{"compound": "SrAs", "space_group": "P-62m", "method": "r2SCAN+rVV10", "G-modulus [GPa]": 27, "Young's modulus [GPa]": 68}
{"compound": "Re2PbO6", "space_group": "R-3m, #166", "method": "r2SCAN+rVV10", "G-modulus [GPa]": 63, "Young's modulus [GPa]": 160}
{"compound": "CaIrO3", "space_group": "Pnma", "method": "r2SCAN", "G-modulus [GPa]": 71, "Young's modulus [GPa]": 191}
{"compound": "TiVO3", "space_group": "R-3", "method": "r2SCAN+U", "G-modulus [GPa]": 89, "Young's modulus [GPa]": 231}
{"compound": "trirutile ZnSb2O6", "method": "r2SCAN", "G-modulus [GPa]": 96, "Young's modulus [GPa]": 248}
{"compound": "LiPtTe2", "space_group": "P-3m1", "method": "r2SCAN+rVV10", "G-modulus [GPa]": 19, "Young's modulus [GPa]": 49}
{"compound": "VOsO4", "space_group": "Cmmm, #65", "method": "r2SCAN+U", "G-modulus [GPa]": 111, "Young's modulus [GPa]": 290}
{"compound": "Nb2O3F3", "space_group": "C2/c", "method": "r2SCAN", "G-modulus [GPa]": 65, "Young's modulus [GPa]": 169}
{"compound": "SnSr10RbSb9", "space_group": "Iba2, #45", "method": "r2SCAN+rVV10", "G-modulus [GPa]": 21, "Young's modulus [GPa]": 51}
{"compound": "Zr7B10S2", "space_group": "P-3m1", "method": "r2SCAN", "G-modulus [GPa]": 191, "Young's modulus [GPa]": 442}
{"compound": "Be2Cu2LaC", "space_group": "I4/mmm, #139", "method": "r2SCAN", "G-modulus [GPa]": 41, "Young's modulus [GPa]": 108}
{"compound": "ZnIn2GeN4", "space_group": "Pc", "method": "r2SCAN+rVV10", "G-modulus [GPa]": 73, "Young's modulus [GPa]": 192}
{"compound": "ordered In0.4Al0.6Sb", "space_group": "C2221, #20", "method": "r2SCAN+rVV10", "G-modulus [GPa]": 28, "Young's modulus [GPa]": 71}
{"compound": "Hf6Ti3Ta3WAl8", "space_group": "Cmm2", "method": "PBEsol", "G-modulus [GPa]": 86, "Young's modulus [GPa]": 213}
{"compound": "Nd3WCr2B12", "space_group": "Cmmm", "method": "r2SCAN", "G-modulus [GPa]": 188, "Young's modulus [GPa]": 428}
{"compound": "PtMn2O6", "space_group": "Pbcn, #60", "method": "r2SCAN+U", "G-modulus [GPa]": 127, "Young's modulus [GPa]": 322}